Calculated properties

Compound & Symmetry & System & Functional & Remark & Result \\
\hline
BaIn$_3$Bi & I4mm & - & DFT (r2SCAN) & - & lowest optical phonon at the zone centre (negative if imaginary) 22.60 cm⁻¹ \\
USi$_3$ & Pm-3m & uranium-site zirconium (ZrU), 1-in-8 replacement & DFT (r2SCAN) & - & density of states within about 0.4 eV of the Fermi level 0.690 states/eV per atom \\
HfTi$_2$V$_2$N$_5$ (001) & I4/mmm & 10.6 Å thick film & hybrid DFT (HSE06) & - & theoretical band gap 0.00 eV \\
SrCuAs (11-20) & P-6m2 & 8.3 Å thick film & hybrid DFT (HSE06) & doubtful: this k-mesh is coarse for a metal & electron affinity 2.66 eV \\
ordered Ga$_{0.625}$Al$_{0.375}$P & Pm & neutral aluminum-site vacancy (VAl) (site 1 of 3), cell size N$_{atoms}$ = 32 & DSH & - & theoretical widest gap near the Fermi level 1.127 eV \\
Cu2SnTe3 & Cc & - & DFT-LDA & - & density of states within about 0.4 eV of the Fermi level 0.246 states/eV per atom \\
YAlO3 & Pnma & In substituting for Al, 25% In & hybrid DFT (HSE06) & - & lattice constant a 5.486 Å; lattice constant b 7.564 Å; lattice constant c 5.236 Å; mean distance from the doped site to its 6 nearest neighbours 2.113 Å; change in volume per atom 7.234 % \\
Cs2InCrI6 & Fm-3m & - & DFT (r2SCAN) & not the ground state & formation energy -1.23 eV/atom \\